First-principles data

MgS₃TeZn₃ in No. 6 / r2SCAN+D4 / calculated largest Eg near the Fermi energy 1.737 eV / calculated energy gap between occupied and unoccupied states 1.737 eV